Calculated properties

Task: estimate the DFT (r2SCAN) result for gold at the coincidence-lattice interface of copper (111) with the aluminum-terminated (0001) face of α-phase Al2O3 (most stable site, one solute atom per 0.72 nm², matched at 13:4 surface cells, rotated by 13.9°, Al2O3 strained by -4.2% and -4.2%) (remark: an idealized interface, with no sites tried inside the Al2O3).
Answer: shortest Au-Al distance from the solute 2.55 Å, shortest Au-Cu distance from the solute 2.58 Å, shortest Au-O distance from the solute 3.38 Å, Bader charge of the Au solute -0.89 e and Voronoi volume of the Au solute 13.9 Å³